{"compound": "AlB2-type YB2", "space_group": "P6/mmm, #191", "system": "Ir-for-Y substitution (Ir_Y), substitution level 1/8", "method": "r²SCAN+rVV10", "substitution energy E_sub [eV]": 1.7}
{"compound": "MgZnGa6", "space_group": "P4/mmm", "system": "Al substituting for Ga (next to 8 Ga, 2 Mg and 2 Zn), 1 in 24", "method": "DFT-HSE06", "substitution energy E_sub [eV]": 0.0}
{"compound": "TiAl3-type HfGa3", "system": "In-for-Ga substitution (In_Ga) (site 2 of 2), substitution level 1/27", "method": "DFT-r2SCAN", "substitution energy E_sub [eV]": 0.4}
{"compound": "PdCoO2 delafossite", "system": "Cu-for-Pd substitution (Cu_Pd), substitution level 1/7", "method": "DFT-HSE06", "substitution energy E_sub [eV]": 0.2}
{"compound": "Ti12AgZn3", "space_group": "P4/mmm", "system": "Au substituting for Zn (site 2 of 2), 1 in 6", "method": "DFT-r2SCAN", "substitution energy E_sub [eV]": -0.6}
{"compound": "tetragonal TiCoCu", "space_group": "P4/nmm, #129", "system": "Pd-for-Cu substitution (Pd_Cu), substitution level 1/8", "method": "SevenNet-0 (machine-learned potential)", "substitution energy E_sub [eV]": -0.6}
{"compound": "tetragonal CaRu2P2", "space_group": "I4/mmm, #139", "system": "Sr-for-Ca substitution (Sr_Ca), substitution level 1/5", "method": "TM", "remark": "doubtful: it includes the strain energy of another functional's geometry", "substitution energy E_sub [eV]": 0.3}
{"compound": "L12 Ni3Ge", "space_group": "Pm-3m, #221", "system": "Ag-for-Ge substitution (Ag_Ge), substitution level 1/8", "method": "MACE-MPA-0 (machine-learned potential)", "substitution energy E_sub [eV]": 2.0}
{"compound": "orthorhombic ordered Ga0.625Al0.375Sb", "space_group": "Cmm2, #35", "system": "Se-for-Sb substitution (Se_Sb) (next to 3 Al and 1 Ga), substitution level 1/16", "method": "DFT-PBEsol", "substitution energy E_sub [eV]": -0.2}
{"compound": "rhombohedral ScZr2Rh4Zn", "space_group": "R-3m, #166", "system": "Hg-for-Zn substitution (Hg_Zn), substitution level 1/4", "method": "DFT-HSE06", "remark": "doubtful: it includes the strain energy of another functional's geometry", "substitution energy E_sub [eV]": 0.7}
{"compound": "D022 TiAl3", "space_group": "I4/mmm", "system": "Li substituting for Al (site 1 of 2), 1 in 27", "method": "DFT-r2SCAN", "substitution energy E_sub [eV]": 1.2}
{"compound": "cubic SnO2", "space_group": "Pa-3, #205", "system": "Ca-for-Sn substitution (Ca_Sn), substitution level 1/16", "method": "DFT-PBEsol", "substitution energy E_sub [eV]": 1.2}
{"compound": "orthorhombic AuSb", "space_group": "Pnma, #62", "system": "Bi-for-Sb substitution (Bi_Sb), substitution level 1/16", "method": "BEEF-vdW", "remark": "doubtful: it includes the strain energy of another functional's geometry", "substitution energy E_sub [eV]": 0.0}
{"compound": "monoclinic Mn2Sn3O8", "space_group": "C2/m, #12", "system": "P-for-O substitution (P_O) (next to 3 Sn), substitution level 1/16", "method": "DFT-r2SCAN", "substitution energy E_sub [eV]": 4.6}
{"compound": "Bi2In2Sb2Te9", "system": "Cd-for-Bi substitution (Cd_Bi) in a sheet, substitution level 1/4", "method": "SevenNet-l3i5 (machine-learned potential)", "substitution energy E_sub [eV]": 0.1}
{"compound": "In2S2Te", "space_group": "I41md", "system": "O substituting for S, 1 in 12", "method": "DFT-r2SCAN", "substitution energy E_sub [eV]": -1.2}
{"compound": "monoclinic Ti2Ni3Si4", "space_group": "P21/c, #14", "system": "Hf-for-Ti substitution (Hf_Ti), substitution level 1/8", "method": "DFT (LDA)", "remark": "doubtful: it includes the strain energy of another functional's geometry", "substitution energy E_sub [eV]": -0.2}
{"compound": "trigonal ordered In0.75Ga0.25Se", "space_group": "P3m1, #156", "system": "Zn-for-Ga substitution (Zn_Ga), substitution level 1/4", "method": "rev-vdW-DF2", "substitution energy E_sub [eV]": 0.3}
{"compound": "cubic BeCd3S4", "space_group": "P-43m, #215", "system": "P-for-S substitution (P_S), substitution level 1/16", "method": "DFT-r2SCAN", "substitution energy E_sub [eV]": 2.7}
{"compound": "Ti2Mo2Ru", "space_group": "I4/mmm", "system": "Mg substituting for Ti, 1 in 10", "method": "DFT-r2SCAN", "substitution energy E_sub [eV]": 1.9}
{"compound": "orthorhombic SrAl2Se4", "space_group": "Cccm, #66", "system": "Ge-for-Al substitution (Ge_Al), substitution level 1/16", "method": "PBEsol+D3(BJ)", "remark": "doubtful: it includes the strain energy of another functional's geometry", "substitution energy E_sub [eV]": 2.3}
{"compound": "orthorhombic UPt2Si2", "space_group": "Fmmm, #69", "system": "Lu-for-U substitution (Lu_U), substitution level 1/6", "method": "PBEsol+D3(BJ)-ATM", "remark": "doubtful: it includes the strain energy of another functional's geometry", "substitution energy E_sub [eV]": -1.6}
{"compound": "LaCuO3", "space_group": "Ama2", "system": "Ca substituting for La, 1 in 8", "method": "BEEF-vdW", "substitution energy E_sub [eV]": 3.6}
{"compound": "tetragonal Sc4Ru3In", "space_group": "P4/mmm, #123", "system": "Ti-for-Sc substitution (Ti_Sc), substitution level 1/16", "method": "r²SCAN+SOC", "remark": "doubtful: it includes the strain energy of another functional's geometry", "substitution energy E_sub [eV]": 0.0}